DFT results

Formula	Space group	Functional	Remark	Result
BaCuAs	P6̄m2, No. 187	HSE06+SOC	-	carrier concentration n = p in the undoped material at 600 K 6.7e+17 cm^-3; carrier concentration n = p in the undoped material at 900 K 7.5e+18 cm^-3
Ba₂LaSnS₅	Cmc2₁, No. 36	HSE06+SOC	-	carrier concentration n = p in the undoped material at 300 K 1.9e+21 cm^-3; carrier concentration n = p in the undoped material at 600 K 1.9e+21 cm^-3; carrier concentration n = p in the undoped material at 900 K 1.9e+21 cm^-3
Ag₂HgGeO₄	Fmm2, No. 42	r2SCAN+SOC	The undoped crystal's own electrons and holes change the coefficient by 10 μV/K or more up to 10²¹ per cm³ at 300 K, up to 10²¹ at 600 K and up to 10²¹ at 900 K, and the second set's often at heavier doping and lower temperature too. Those values, of which some even have their sign reversed, hang on the overlap, and on giving electrons and holes the same relaxation time. r2SCAN can close a real gap. HSE06 gives these bands a gap of 0.81 eV	carrier concentration n = p in the undoped material at 300 K 4.9e+19 cm^-3; carrier concentration n = p in the undoped material at 600 K 1e+20 cm^-3; carrier concentration n = p in the undoped material at 900 K 1.7e+20 cm^-3
Sr₂Ca₂BiSbO	I4mm, No. 107	HSE06+SOC	-	carrier concentration n = p in the undoped material at 600 K 2.6e+15 cm^-3; carrier concentration n = p in the undoped material at 900 K 1e+17 cm^-3